DFT results

Crystal	System	Method	Remark	Stable charge from the valence band maximum to the conduction band minimum of InP [e]
an In dangling bond (backed by two P and one O) with added OH near the interface of HfO2 on In-terminated InP(001)	1.0 Å into the InP from interface 2, the lower cation-terminated (001) face of InP against HfO2	HISS	one site in one model; shallow levels aren't counted; a lower structure may be missing; the passivant also bonds to other atoms; its depth differs with its charge	0.00